Simulation summary

At the r2SCAN+rVV10 level, the (010) surface of Ba2YInTe5 (Cmc21) shows an ionization potential (IP) of 5.07 eV.
According to r²SCAN, trigonal InSiSe3 (0001) (P-31m) has an ionization potential (IP) of 6.19 eV.
According to r2SCAN+rVV10, rhombohedral BiGeTe3 (0001) (R-3) has an ionization potential (IP) of 5.24 eV.
At the r²SCAN level, the (101) surface of Rb5YO4 (Pmmn) shows an ionization potential (IP) of 2.58 eV.
According to r²SCAN, hexagonal Al3BC3 (11-20) (P63cm) has an ionization potential (IP) of 4.64 eV.
According to r²SCAN, the (011) surface of KSbTeO6 (Imma) has an ionization potential (IP) of 4.35 eV.
At the r2SCAN+U level, the (010) surface of Cu2VO3(AsO4) (Cm) shows an ionization potential (IP) of 7.88 eV.
At the r2SCAN+rVV10 level, the (130) surface of CsBaI3 (Cmcm) shows an ionization potential (IP) of 5.71 eV.
At the r²SCAN level, the (0 1 0) face of monoclinic In2V2O7 (indium vanadium oxide) (C2/m) shows an ionization potential (IP) of 5.13 eV.
At the r2SCAN+rVV10 level, the (1 1 0) face of orthorhombic SrZnSnSe4 (strontium zinc tin selenide) (Ama2) shows an ionization potential (IP) of 6.16 eV.
At the r²SCAN level, rhombohedral AuSiP (11-20) (R3m) shows an ionization potential (IP) of 5.67 eV.
According to r²SCAN, the (01-11) face of trigonal Gd2HgO4 (gadolinium mercury oxide) (P-3m1) has an ionization potential (IP) of 5.68 eV.